Calculated properties

VAlO3 (vanadium aluminum oxide) (P21/m), (010) facet, thickness t = 12.2 Å by PBEsol+DMFT (remark: not the ground state) -> max. long-lived d moment (PM state) 1.973 Bohr magnetons, largest instantaneous d-shell moment m_inst 2.158 Bohr magnetons
ScHf2Rh4Zn (R-3m), Hg substituting for Zn, 1 in 4 by AM05 (remark: doubtful: it includes the strain energy of another functional's geometry) -> ΔE_sub 0.75 eV
Cs2Li3Br5 (C2/m) by PET-OMat-S+D3(BJ) (machine-learned potential) -> formation energy from the elements -1.89 eV atom⁻¹
Al2Te2ClBr (Cm), Br_i^{0} center, pure-element reservoirs, 36-atom supercell by HSE06+D3(BJ) (remark: doubtful: it includes the strain energy of another functional's geometry) -> energy of formation 0.42 eV
ZnTiNb2O8 (zinc titanium niobium oxide) (P2), Al_Zn center, on 1 of 4 sublattice sites by DFT-r2SCAN -> lattice parameter a 4.683 Å, lattice parameter b 5.648 Å, c 4.951 Å, average distance from the dopant site to its 4 nearest neighbors 1.915 Å, relative change in mean atomic volume -1.165 %
CrB-type TiB(100) slab, thickness t = 8.1 Å by DFT-r2SCAN -> N(E) within ~0.2 eV of EF 0.532 states/eV per atom
Rb2IrO2F4(110) slab (C2/m), thickness t = 5.2 Å by DFT-PBEsol -> magnetic moment per atom 0.11 μ_B/atom
Sr2PdAg intermetallic (P4/mmm) by PET-OMAD-S (machine-learned potential) -> min. optical phonon freq. at Γ (imag. as negative) 65.33 1/cm